formula	space group	case	theory	distance from the Cr atom to its nearest neighbour, Se (charge +2) [Å]	distance from the Cr atom to its nearest neighbour, Se (charge +1) [Å]	distance from the Cr atom to its nearest neighbour, Se (charge -2) [Å]
monoclinic As2Se3	P21/c	interstitial Cr	HSE06	2.57	2.65	2.49